First-principles data

crystal, space group, case, functional, remark, result
PtNiGeSi, "P2_1/m, #11", "(010) surface plane, d_slab = 5.4 Å", DFT (r2SCAN), -, electronic density of states near the Fermi level (within about 0.2 eV) 0.549 states/eV per atom
InGaSSe, R3m, -, MACE-MPA-0+D3(BJ) (machine-learned potential), without LO-TO splitting, ω_max(Γ) 278 cm^-1